Simulation summary

[HSE06] alpha-As2Te3, interstitial K atom (K(i)) (remark: this charge state isn't settled): dNN(K–As) at q = +1 = 2.93 Å
[HSE06] Al3As4In (P-43m), interstitial K atom (K(i)), chemically ordered alloy (remark: this charge state isn't settled): dNN(K–As) at q = -1 = 2.81 Å